Simulation summary

Ca₅YIr₂ (P2/c)
functional: DFT-r2SCAN
Bader charge of Ir: -3.19 e